Simulation summary

compound & space group & system & theory & remark & total spin moment ms of the cell [μ_B] & highest spin moment of any atom [μ_B] \\
\hline
alpha-Si₃N₄ & - & C(N) defect (site 2 of 4), 1 in 16 & B3LYP & doubtful & 0.000 & 0.000 \\
W2Se3Te & P3m1 & P substituting for Te, 1 in 4 & GGA-PBE & doubtful: the moment doesn't fit the electron count, so bands are partly filled on this k-mesh & 0.671 & 0.142 \\